Calculated properties

La₂AlSi (Amm2, No. 38) was studied in DFT-LDA, where its density of states N(E) averaged over approximately EF ± 0.2 eV equals 0.987 states/eV per atom and its avg. Fermi velocity vF equals 2.452 10⁵ m/s.
TiPt₂Se₄Te₂ (P3̄m1, No. 164) (uniaxial ε_[112̄0] = +2%, ε⊥ = 0) was studied in HSE06+D3(BJ), where its density of states N(E) averaged over approximately EF ± 0.2 eV equals 0.174 states/eV per atom, its electron spin polarization in an energy window around EF equals 54.62 %, its maximum spin magnetic moment on a single atom equals 0.312 Bohr magnetons, its total energy per atom referenced to zero strain equals 3.739 meV atom⁻¹ and its uniaxial stress σ (positive in tension) equals 2.917 GPa.
Within DFT (PBEsol), LaAu₅ (P6/mmm, No. 191) is found to have a density of states N(E) averaged over approximately EF ± 0.2 eV of 0.534 states/eV per atom, a G_Hill of 32.93 GPa, a modulus of elasticity (Hill average) of 91.21 GPa, an elastic constant C11 of 187.6 GPa, an elastic constant C12 of 104.3 GPa and an elastic constant C13 of 102.0 GPa.
VNi₂ (Immm, No. 71) (at the lattice parameters of MoNi₂) was studied in r2SCAN meta-GGA, where its density of states N(E) averaged over approximately EF ± 0.2 eV equals 0.935 states/eV per atom, its avg. Fermi velocity vF equals 3.251 10⁵ m/s, its intraband plasma frequency ωp (isotropic average) equals 5.051 eV and its ρ0λ averaged over transport directions equals 7.012 10⁻¹⁶ Ω m².
ZrWFe₂ (P4/mmm, No. 123) was studied in r2SCAN+SOC, where its density of states N(E) averaged over approximately EF ± 0.2 eV equals 0.820 states/eV per atom, its maximum spin magnetic moment on a single atom equals 1.791 Bohr magnetons and its magnitude of the largest atomic orbital magnetic moment equals 0.052 Bohr magnetons.
WMoAl2 (Pm) (on the lattice of WMoNi2) was studied in r2SCAN meta-GGA, where its density of states N(E) averaged over approximately EF ± 0.2 eV equals 0.415 states/eV per atom, its intraband plasma frequency ωp (isotropic average) equals 5.711 eV and its ρ0λ averaged over transport directions equals 9.915 10⁻¹⁶ Ω m².
Zr₄TiCu (P4/mmm, No. 123) was studied in DFT (PBEsol), where its density of states N(E) averaged over approximately EF ± 0.2 eV equals 1.200 states/eV per atom, its G_Hill equals 34.85 GPa, its modulus of elasticity (Hill average) equals 94.31 GPa, its elastic constant C11 equals 155.9 GPa, its elastic constant C12 equals 61.23 GPa and its elastic constant C13 equals 100.1 GPa.
Within HSE06 hybrid DFT, BaCo2GeP (I4mm) is found to have a density of states N(E) averaged over approximately EF ± 0.2 eV of 0.297 states/eV per atom.
HfPt2Ga (P63/mmc) (+0.75% biaxial strain in the (11-20) plane) was studied in DFT (PBEsol), where its density of states N(E) averaged over approximately EF ± 0.2 eV equals 0.423 states/eV per atom, its total energy per atom referenced to zero strain equals 1.741 meV atom⁻¹ and its average of the two in-plane principal stresses (tension taken as positive) equals 2.188 GPa.
AgCuGa₄ (P4/mmm, No. 123) was studied in HSE06 hybrid DFT, where its density of states N(E) averaged over approximately EF ± 0.2 eV equals 0.253 states/eV per atom.
Within r2SCAN+SOC, ordered Hf₀.₅Zr₀.₅RuP (P4̄m2, No. 115) is found to have a density of states N(E) averaged over approximately EF ± 0.2 eV of 1.091 states/eV per atom.
Within r2SCAN meta-GGA, SnPbGe₄ (Imm2, No. 44) (+2.25% shear deformation between [010] and [100]) is found to have a density of states N(E) averaged over approximately EF ± 0.2 eV of 0.127 states/eV per atom, a total energy per atom referenced to zero strain of 0.988 meV atom⁻¹ and a τ of 0.507 GPa.
Within r2SCAN+rVV10, Ru₂AlSi (Fm3̄m, No. 225) is found to have a density of states N(E) averaged over approximately EF ± 0.2 eV of 0.388 states/eV per atom and an avg. Fermi velocity vF of 6.706 10⁵ m/s.
Ti₄ZnInO₂ (P6̄m2, No. 187) (-2.4% (101̄0) biaxial strain) was studied in DFT (PBEsol), where its density of states N(E) averaged over approximately EF ± 0.2 eV equals 0.638 states/eV per atom, its total energy per atom referenced to zero strain equals 12.78 meV atom⁻¹ and its average of the two in-plane principal stresses (tension taken as positive) equals -6.612 GPa.
InAlNSb (R3m, No. 160) was studied in r2SCAN meta-GGA, where its density of states N(E) averaged over approximately EF ± 0.2 eV equals 0.390 states/eV per atom.
La2AlTe (P4/mmm) (on the lattice of La2GaTe) was studied in r2SCAN meta-GGA, where its density of states N(E) averaged over approximately EF ± 0.2 eV equals 0.785 states/eV per atom, its avg. Fermi velocity vF equals 3.375 10⁵ m/s, its intraband plasma frequency ωp (isotropic average) equals 3.111 eV, its in-plane Drude plasma frequency equals 2.815 eV, its c-axis unscreened plasma energy equals 3.631 eV and its ρ0λ averaged over transport directions equals 21.80 10⁻¹⁶ Ω m².
Within HSEsol, Rh₅Cd (P4/mmm, No. 123) (uniaxial ε_[110] = +2.4%, ε⊥ = 0) is found to have a density of states N(E) averaged over approximately EF ± 0.2 eV of 0.874 states/eV per atom, a total energy per atom referenced to zero strain of 9.139 meV atom⁻¹ and a uniaxial stress σ (positive in tension) of 8.599 GPa.
RhPtNiAl₃ (P3m1, No. 156) (-3% (0001) biaxial strain) was studied in DFT-LDA, where its density of states N(E) averaged over approximately EF ± 0.2 eV equals 0.500 states/eV per atom.
TiPt₅P (P4/mmm, No. 123) (+0.75% shear deformation between [110] and [001]) was studied in DFT (PBEsol), where its density of states N(E) averaged over approximately EF ± 0.2 eV equals 0.609 states/eV per atom, its total energy per atom referenced to zero strain equals 0.171 meV atom⁻¹ and its τ equals 0.488 GPa.
Within TPSS, YMo₅ (P4/mmm, No. 123) is found to have a density of states N(E) averaged over approximately EF ± 0.2 eV of 0.791 states/eV per atom.
NbInSn (Cmcm, No. 63) (at the lattice parameters of ZrInSn) was studied in vdW-DF-C09, where its density of states N(E) averaged over approximately EF ± 0.2 eV equals 0.456 states/eV per atom.
Within HISS, NiAgIn4 (P4/mmm) (at 6 GPa) is found to have a density of states N(E) averaged over approximately EF ± 0.2 eV of 0.247 states/eV per atom.
Within r2SCAN+D3(BJ), La₂CdSi (Fm3̄m, No. 225) is found to have a density of states N(E) averaged over approximately EF ± 0.2 eV of 0.625 states/eV per atom and an avg. Fermi velocity vF of 3.873 10⁵ m/s.
A15 V₃Ge (uniaxial [110] strain of +1.2%) was studied in DFT (PBEsol), where its density of states N(E) averaged over approximately EF ± 0.2 eV equals 1.516 states/eV per atom, its total energy per atom referenced to zero strain equals 0.146 meV atom⁻¹ and its uniaxial stress σ (positive in tension) equals 1.472 GPa.